First-principles data

compound & symmetry & system & method & remark & result \\
\hline
C$_{13}$H$_{11}$Br$_2$N$_2$Sb & Cm, No. 8 & ε$_{biax}$ = +2% in the (001) plane, all other strains zero & HSE06 & - & calculated E$_g$ (direct) 3.003 eV; strain energy 0.329 meV per atom; mean in-plane stress σ$_∥$ (positive = tensile) 0.199 GPa \\
Ag$_2$O$_3$ & Fdd2, No. 43 & - & r2SCAN & - & electron band mass 0.87 m0 \\
Al$_3$Co$_5$ & P3m1, No. 156 & lattice fixed to that of Cu$_5$Al$_3$ & r2SCAN & - & net magnetic moment μ 1.00 μB per atom \\
Ba$_3$Hf$_2$Se$_7$ & I4/mmm, No. 139 & - & PBEsol & - & mean atomic volume 29.0 A^3/atom \\
MnPt$_7$ & I4/mmm, No. 139 & uniaxially strained by +1.5% along [110], zero transverse strain & N12 & - & density of states within about 0.2 eV of the Fermi energy 1.172 states/eV per atom; spin polarisation in the vicinity of the Fermi level 20.40 %; maximum local spin moment 3.598 Bohr magnetons \\
AgCaPt$_4$ & F-43m, No. 216 & - & HSE06 & doubtful & density of states within about 0.2 eV of the Fermi energy 0.420 states/eV per atom \\
C$_6$H$_2$B$_2$Cl$_2$Se$_4$ & P-1, No. 2 & ε$_{biax}$ = -3% in the (001) plane, all other strains zero & PET-OMAD-S+D3(BJ) (machine-learned potential) & - & strain energy 3.074 meV per atom; mean in-plane stress σ$_∥$ (positive = tensile) -1.006 GPa \\
BeCaO2 & I-42d & +1.5% biaxial strain in the (001) plane, other dimensions held & HSE06 & - & ⟨d$_{NN}$⟩ 1.849 Å; shortest bond length from Be to its first coordination sphere 1.686 Å; longest Be–neighbour distance in the first coordination sphere 1.686 Å \\
Bi2AlS4I & C2/m & - & HSE06 & - & calculated E$_g$ (direct) 2.307 eV \\
Ag$_3$Ni$_3$Ru$_2$ & Pmm2, No. 25 & - & HSE06 & doubtful: it includes the strain energy of another functional's geometry & ΔH$_f$ 0.38 eV atom⁻¹ \\
ordered InAs$_{0.5}$P$_{0.5}$ & Imma, No. 74 & - & HSE06 & - & calculated bandgap energy 0.00 eV \\
Al$_3$Cr & I4/mmm, No. 139 & +1% uniaxial strain parallel to [001] & HSE06 & not the ground state & calculated bandgap energy 0.00 eV \\
P$_4$Pr$_5$S & Immm, No. 71 & - & PBEsol & - & density of states within about 0.2 eV of the Fermi energy 3.902 states/eV per atom; spin polarisation in the vicinity of the Fermi level 94.58 %; maximum local spin moment 1.958 Bohr magnetons \\
CuFe$_2$Zr$_3$ & Cmmm, No. 65 & - & PBEsol & - & ΔH$_f$ -0.20 eV atom⁻¹ \\
ordered Rb$_{0.5}$Cs$_{2.5}$As & P3m1, No. 156 & - & PBEsol & - & minimum optical phonon frequency ω$_{min}$ at the Γ point (imaginary modes negative) 22.20 cm⁻¹ \\
CaLaPd2As2 & P-3m1 & - & PET-OMat-S (machine-learned potential) & - & mean atomic volume 22.3 A^3/atom \\
TaSn & P63/mmc & - & PBEsol & doubtful & average band velocity magnitude at E$_F$ 2.914 10⁵ m/s \\
Lu$_2$NbO$_8$V & C2, No. 5 & at 1.5 GPa & vdW-DF-cx & - & calculated E$_g$ (direct) 2.616 eV \\
FePtRh & P4/nmm, No. 129 & - & LDA & - & density of states within about 0.2 eV of the Fermi energy 1.144 states/eV per atom; spin polarisation in the vicinity of the Fermi level 12.84 %; maximum local spin moment 2.490 Bohr magnetons; magnetocrystalline anisotropy energy E$_{MCA}$ (positive favors an easy axis) 0.129 meV per atom; MCA energy density (+ easy axis, − easy plane) 1.547 MJ/m³; local orbital moment on the most magnetic species 0.082 Bohr magnetons \\
Nb$_5$V$_2$ & I4/mmm, No. 139 & (001) plane strained biaxially by -2.4% & PBEsol & - & strain energy 17.51 meV per atom; mean in-plane stress σ$_∥$ (positive = tensile) -6.925 GPa \\
HfZr2PtAu2Al3 & Amm2 & -4.5% biaxial strain in the (001) plane & r2SCAN & - & cell parameter a 3.916 Å; lattice constant b 11.14 Å; c 7.122 Å; density ρ 11.02 g/cm^3; ⟨d$_{NN}$⟩ 2.620 Å; shortest bond length from Zr to its first coordination sphere 2.760 Å \\
Y2Pd12BiAs & I4/mmm & - & SevenNet-0 (machine-learned potential) & without LO-TO splitting & highest Γ-point phonon frequency 174 cm⁻¹ \\
BaLa$_2$N$_2$ & I4/mmm, No. 139 & lattice fixed to that of BaY$_2$N$_2$ & TPSS & - & density of states within about 0.2 eV of the Fermi energy 0.436 states/eV per atom \\
Hf$_3$N$_8$Sc$_3$V & R-3m, No. 166 & - & r2SCAN & - & density of states within about 0.4 eV of the Fermi energy 0.320 states/eV per atom \\
ordered Mg$_5$N$_2$Se$_{0.5}$S$_{1.5}$ & P1, No. 1 & - & PET-OMAD-S (machine-learned potential) & - & mean atomic volume 15.1 A^3/atom \\
Cu$_2$MgSe$_4$Si & I-42m, No. 121 & - & LDA & - & electron band mass 0.11 m0 \\
MoIr3 & P63/mmc & +3% uniaxial strain along [1-100], other dimensions held & WC & - & density of states within about 0.2 eV of the Fermi energy 0.638 states/eV per atom \\
Hf$_4$N$_4$Ti & I4/m, No. 87 & - & BLYP & - & density of states within about 0.2 eV of the Fermi energy 0.466 states/eV per atom \\
AuO$_6$Sb$_3$ & P2/m, No. 10 & - & WC & - & Debye temperature from elastic constants 260.8 K \\
MoPt$_2$S$_8$Sn & P2/m, No. 10 & - & r2SCAN+rVV10 & - & density ρ 5.981 g/cm^3; ⟨d$_{NN}$⟩ 2.412 Å; cell parameter a 6.202 Å; lattice constant b 3.524 Å; c 10.94 Å; conventional-cell β 90.76 deg \\
ordered In$_{0.8}$Al$_{0.2}$P$_{0.6}$As$_{0.4}$ & Imm2, No. 44 & - & PBEsol & - & bulk modulus B 65 GPa \\
CdO$_6$Ta$_2$ & C2/m, No. 12 & - & r2SCAN & - & hole conductivity effective mass (directional harmonic mean) 1.194 m0 \\